Formula	Case	Functional	Remark	Result
glassy Ga<sub>2</sub>O<sub>3</sub>	Ga atom (neighbours O at 1.81, 1.82 and 1.83 Å; H at 1.68 Å; nearest metal Ga at 2.96 Å; 1.68 Å from the defect) at an O vacancy holding one H (charge +1; as H on metal; the missing O was bonded to 3 Ga; nearest metals Ga at 1.9 Å, Ga at 1.9 Å, Ga at 2.2 Å, Ga at 3.2 Å and Ga at 3.4 Å)	DFT-r2SCAN	such values missed their lab check; a learned potential made the glass	quadrupole coupling C_Q of ⁷¹Ga 19.6 MHz; field-gradient asymmetry η 0.55
amorphous Ga-Zn oxide (Ga:Zn = 2:1)	Ga atom (bonded to 5 O; to 4 O without the defect; 3.77 Å from the defect) at an O vacancy (charge 0; the missing O was bonded to 2 Ga and 1 Zn; nearest metals Ga at 1.5 Å, Ga at 1.6 Å, Zn at 2.4 Å, Zn at 3.1 Å and Ga at 3.2 Å)	DFT-r2SCAN	such values missed their lab check; a learned potential made the glass	quadrupole coupling C_Q of ⁷¹Ga 17.7 MHz; field-gradient asymmetry η 0.69
non-crystalline In-Ga oxide of metal composition In:Ga = 1:5	Ga atom (bonded to 5 O; to 6 O without the defect; 2.33 Å from the defect) at an O vacancy (charge +2; the missing O was bonded to 3 Ga; nearest metals Ga at 2.0 Å, Ga at 2.0 Å, Ga at 2.3 Å, Ga at 2.8 Å and Ga at 3.0 Å)	HSE06 on r2SCAN geometries	such values missed their lab check; a learned potential made the glass	quadrupole coupling C_Q of ⁷¹Ga -16.6 MHz